DFT results

We ran PBEsol on the (10-10) surface plane of niobium hemicarbide (P-3m1, #164) (10.8 Å thick layer) and found that its E_surf is 3.35 J m-2.
When the (11-20) surface plane of Nb4AgSnC2 (P-6m2, #187) (4.8 Å thick layer) is calculated with HISS (remark: doubtful: it includes the strain energy of another functional's geometry), the E_surf is 2.24 J m-2.
We ran r2SCAN+D3(BJ) on the (110) surface of Ti2NbZn3 (P4/mmm) (6.0 Å film) and found that its E_surf is 2.38 J m-2.
When the (0 0 1) surface plane of W4AlSe8 (F-43m, #216) (15.2 Å thick layer) is calculated with HSE06 (remark: doubtful: it includes the strain energy of another functional's geometry), the E_surf is 0.26 J m-2.
We ran PBEsol on the (001) surface of TiSnS4 (P21/c) (9.1 Å film) and found that its E_surf is -0.07 J m-2.
When the (0 0 1) surface plane of CoPTe (P2_13, #198) (8.6 Å thick layer) is calculated with r²SCAN, the E_surf is 0.86 J m-2.
When the (1 0 0) surface plane of SrCu2SiS4 (I-42m, #121) (12.3 Å thick layer) is calculated with SG4 (remark: doubtful: it includes the strain energy of another functional's geometry), the E_surf is 0.41 J m-2.
When the (0 1 0) surface plane of LaCO (C2/m, #12) (4.0 Å thick layer) is calculated with MACE-MPA-0 (machine-learned potential), the E_surf is 0.91 J m-2.